Within r2SCAN+U, FeCrIrO6 (P-31c) is found to have an average Bader charge of Fe of 2.00 e, an average Bader charge of Cr of 1.95 e, an average Bader charge of Ir of 2.18 e and an average Bader charge of O of -1.02 e.